Calculated properties

Cu3NbS4 (I-42m); r2SCAN+rVV10; calculated smallest direct bandgap minus fundamental bandgap of an isolated layer 0.65 eV; depth of the highest occupied state below the vacuum level in an isolated layer 5.71 eV; work function difference ΔΦ between the two faces of a free-standing layer 0.00 eV; calculated ΔEg (free-standing 1L − bulk) 0.14 eV; net magnetic moment per unit area of a freestanding monolayer 0 μB per nm²
SbTe2 (C2/m); r2SCAN+rVV10; calculated smallest direct bandgap minus fundamental bandgap of an isolated layer 0.18 eV; depth of the highest occupied state below the vacuum level in an isolated layer 4.45 eV; work function difference ΔΦ between the two faces of a free-standing layer 0.00 eV; calculated ΔEg (free-standing 1L − bulk) 0.73 eV; net magnetic moment per unit area of a freestanding monolayer 0 μB per nm²
β-PbO (Pbcm); r2SCAN+rVV10; calculated smallest direct bandgap minus fundamental bandgap of an isolated layer 0.10 eV; depth of the highest occupied state below the vacuum level in an isolated layer 5.07 eV; work function difference ΔΦ between the two faces of a free-standing layer 0.00 eV; calculated ΔEg (free-standing 1L − bulk) 0.72 eV; net magnetic moment per unit area of a freestanding monolayer 0 μB per nm²
2H-tungsten(IV) selenide; r2SCAN+D4; calculated smallest direct bandgap minus fundamental bandgap of an isolated layer 0.00 eV; depth of the highest occupied state below the vacuum level in an isolated layer 5.32 eV; work function difference ΔΦ between the two faces of a free-standing layer 0.00 eV; calculated ΔEg (free-standing 1L − bulk) 0.52 eV; net magnetic moment per unit area of a freestanding monolayer 0 μB per nm²
LiMnRuBr6 (P312, #149); r2SCAN+U+rVV10; calculated smallest direct bandgap minus fundamental bandgap of an isolated layer 0.12 eV; depth of the highest occupied state below the vacuum level in an isolated layer 6.13 eV; work function difference ΔΦ between the two faces of a free-standing layer 0.00 eV; calculated ΔEg (free-standing 1L − bulk) 0.05 eV; net magnetic moment per unit area of a freestanding monolayer 10.7 μB per nm²
TlOBr (Pmmn, #59); vdW-DF3-opt2; calculated smallest direct bandgap minus fundamental bandgap of an isolated layer 0.05 eV; depth of the highest occupied state below the vacuum level in an isolated layer 7.30 eV; work function difference ΔΦ between the two faces of a free-standing layer 0.00 eV; calculated ΔEg (free-standing 1L − bulk) 0.51 eV; net magnetic moment per unit area of a freestanding monolayer 0 μB per nm²
Si2O3ClF (P1, #1); r2SCAN+rVV10; calculated smallest direct bandgap minus fundamental bandgap of an isolated layer 0.00 eV; depth of the highest occupied state below the vacuum level in an isolated layer 8.94 eV; work function difference ΔΦ between the two faces of a free-standing layer 0.48 eV; calculated ΔEg (free-standing 1L − bulk) 0.50 eV; net magnetic moment per unit area of a freestanding monolayer 0 μB per nm²
CsNaBaO2 (P-3m1); rev-vdW-DF2; calculated smallest direct bandgap minus fundamental bandgap of an isolated layer 0.20 eV; depth of the highest occupied state below the vacuum level in an isolated layer 2.07 eV; work function difference ΔΦ between the two faces of a free-standing layer 0.00 eV; calculated ΔEg (free-standing 1L − bulk) -0.88 eV; net magnetic moment per unit area of a freestanding monolayer 0 μB per nm²
BeHCl (P21/c, #14); r2SCAN+rVV10; calculated smallest direct bandgap minus fundamental bandgap of an isolated layer 0.11 eV; depth of the highest occupied state below the vacuum level in an isolated layer 7.79 eV; work function difference ΔΦ between the two faces of a free-standing layer 0.00 eV; calculated ΔEg (free-standing 1L − bulk) 0.23 eV; net magnetic moment per unit area of a freestanding monolayer 0 μB per nm²
CsRbO (R-3m, #166); vdW-DF3-opt2; calculated smallest direct bandgap minus fundamental bandgap of an isolated layer 0.36 eV; depth of the highest occupied state below the vacuum level in an isolated layer 2.05 eV; work function difference ΔΦ between the two faces of a free-standing layer 0.35 eV; calculated ΔEg (free-standing 1L − bulk) -0.55 eV; net magnetic moment per unit area of a freestanding monolayer 0 μB per nm²
P2Te3 (Cm); r2SCAN+rVV10; calculated smallest direct bandgap minus fundamental bandgap of an isolated layer 0.16 eV; depth of the highest occupied state below the vacuum level in an isolated layer 5.48 eV; work function difference ΔΦ between the two faces of a free-standing layer 0.09 eV; calculated ΔEg (free-standing 1L − bulk) 1.77 eV; net magnetic moment per unit area of a freestanding monolayer 0 μB per nm²
beta-zirconium nitride bromide; r2SCAN+D3; calculated smallest direct bandgap minus fundamental bandgap of an isolated layer 0.41 eV; depth of the highest occupied state below the vacuum level in an isolated layer 6.58 eV; work function difference ΔΦ between the two faces of a free-standing layer 0.00 eV; calculated ΔEg (free-standing 1L − bulk) 0.21 eV; net magnetic moment per unit area of a freestanding monolayer 0 μB per nm²
NbReO4Cl4 (Amm2, #38); r2SCAN+rVV10; calculated smallest direct bandgap minus fundamental bandgap of an isolated layer 0.04 eV; depth of the highest occupied state below the vacuum level in an isolated layer 8.41 eV; work function difference ΔΦ between the two faces of a free-standing layer 0.00 eV; calculated ΔEg (free-standing 1L − bulk) 0.18 eV; net magnetic moment per unit area of a freestanding monolayer 0 μB per nm²
α-caustic soda (Cmcm, #63); r2SCAN+rVV10; calculated smallest direct bandgap minus fundamental bandgap of an isolated layer 0.00 eV; depth of the highest occupied state below the vacuum level in an isolated layer 4.37 eV; work function difference ΔΦ between the two faces of a free-standing layer 0.00 eV; calculated ΔEg (free-standing 1L − bulk) -0.28 eV; net magnetic moment per unit area of a freestanding monolayer 0 μB per nm²
RhSCl (P-3m1); r2SCAN+rVV10; calculated smallest direct bandgap minus fundamental bandgap of an isolated layer 0.32 eV; depth of the highest occupied state below the vacuum level in an isolated layer 6.39 eV; work function difference ΔΦ between the two faces of a free-standing layer 0.11 eV; calculated ΔEg (free-standing 1L − bulk) 1.14 eV; net magnetic moment per unit area of a freestanding monolayer 0 μB per nm²
TaTcO4Cl4 (Amm2, #38); vdW-DF3-opt2; calculated smallest direct bandgap minus fundamental bandgap of an isolated layer 0.00 eV; depth of the highest occupied state below the vacuum level in an isolated layer 8.15 eV; work function difference ΔΦ between the two faces of a free-standing layer 0.00 eV; calculated ΔEg (free-standing 1L − bulk) 0.12 eV; net magnetic moment per unit area of a freestanding monolayer 0 μB per nm²
GaAsO3 (R-3, #148), orbitals: As Ga O; r2SCAN+rVV10; calculated smallest direct bandgap minus fundamental bandgap of an isolated layer 0.14 eV; depth of the highest occupied state below the vacuum level in an isolated layer 6.28 eV; work function difference ΔΦ between the two faces of a free-standing layer 0.00 eV; calculated ΔEg (free-standing 1L − bulk) 0.66 eV; net magnetic moment per unit area of a freestanding monolayer 0 μB per nm²
Cd(NH3)I2 (Cm); optB86b-vdW; calculated smallest direct bandgap minus fundamental bandgap of an isolated layer 0.02 eV; depth of the highest occupied state below the vacuum level in an isolated layer 5.36 eV; work function difference ΔΦ between the two faces of a free-standing layer 2.89 eV; calculated ΔEg (free-standing 1L − bulk) -0.12 eV; net magnetic moment per unit area of a freestanding monolayer 0 μB per nm²
NbHSe2 (P63/mmc, #194); optB88-vdW; calculated smallest direct bandgap minus fundamental bandgap of an isolated layer 0.36 eV; depth of the highest occupied state below the vacuum level in an isolated layer 6.32 eV; work function difference ΔΦ between the two faces of a free-standing layer 0.00 eV; calculated ΔEg (free-standing 1L − bulk) 0.80 eV; net magnetic moment per unit area of a freestanding monolayer 0 μB per nm²